iron dicarbide (FeC2) in P-6m2, #187 was studied in r2SCAN, where its enthalpy of formation equals 0.74 eV/atom.

Within r2SCAN, a (001)-oriented PtFeLiO4 surface in Imma, #74 (remark: may be polar) is found to have a γ_surf of 1.32 J/m^2.

FePdP in P4/nmm was studied in r2SCAN, where its volume equals 13.2 Å³/atom.

Within Boltzmann equation in r2SCAN, BiZn2Sb3 in P4_1, #76 (temperature: 300) is found to have an orientation-averaged phonon thermal conductivity at 300 K from r²SCAN Boltzmann transport calculations of 4.38 W/(m·K), a smallest principal value of the lattice thermal conductivity tensor at 300 K from the Boltzmann transport equation with r²SCAN of 3.63 W/(m·K), a κph anisotropy ratio (max/min, 300 K, r2SCAN-BTE) of 1.31, a mean relative phonon linewidth at 300 K (BTE, r2SCAN) of 1.13 % and a relative coherence contribution to the lattice thermal conductivity at 300 K (BTE, r2SCAN) of 1.63 %.

Within r2SCANh, MgZn2BeS4 in I-42m is found to have an enthalpy of formation of -1.22 eV/atom.

Within r2SCAN+rVV10, MoIn2N4 in Fd-3m, #227 is found to have a net magnetization of 0.00 μB/atom.

Within PBEsol, nickel digermanide (NiGe2) in Fm-3m, #225 is found to have a net magnetization of 0.00 μB/atom.

TcMoLaBaO6 in Pc, #7 was studied in r2SCAN+U, where its computed Kane energy EP of the lowest direct interband transition equals 0.01 eV, its computed offset of the absorption edge above Eg equals 0.26 eV, its birefringence at a wavelength of 589 nm equals 0.113 and its refractive index at 589 nm equals 3.65.